DFT results

| Compound | Symmetry | Method | Mean atomic volume [Å³/atom] |
|---|---|---|---|
| orthorhombic Mg5 S1 Se3 Te1 | No. 44 | r²SCAN | 26.9 |